compound & system & theory & remark & q(E$_F$ = E$_{VBM}$), Si [e] & stable charge state with the Fermi level at the conduction band minimum of Si [e] \\
\hline
SiO2 on Si(001) (model 3) & Si dangling bond (backed by three Si, a centre of the Pb family) near the interface, 0.9 Å into the Si from interface 1 & HISS & one site in one model; shallow levels aren't counted & 1 & -1 \\
a Si dangling bond (backed by two Si and one O) with As in place of the Si near the interface of HfO2/SiO2 on Si(001) & 0.6 Å into the Si from interface 1, the upper (001) face of Si against SiO2 & TASK & one site in one model; shallow levels aren't counted & 0.00 & -2 \\